{"compound": "trigonal W2C", "space_group": "P-31m", "system": "Cl bound to the C vacancy, the lowest of the inequivalent C sites", "method": "r2SCAN+rVV10 on rescaled r2SCAN geometries", "remark": "not checked against measurements; includes the vacancy's move to another kind of site", "log10 of the vacancies per host atom needed to trap half of the Cl (100 °C)": -13.7, "log10 of the vacancies per host atom needed to trap half of the Cl (400 °C)": -8.0, "log10 of the vacancies per host atom needed to trap half of the Cl (800 °C)": -5.3}
{"compound": "orthorhombic RhSi", "space_group": "Pnma", "system": "Cl bound to the Rh vacancy", "method": "r2SCAN+rVV10 on rescaled r2SCAN geometries", "remark": "not checked against measurements", "log10 of the vacancies per host atom needed to trap half of the Cl (100 °C)": -52.0, "log10 of the vacancies per host atom needed to trap half of the Cl (400 °C)": -28.8, "log10 of the vacancies per host atom needed to trap half of the Cl (800 °C)": -18.1}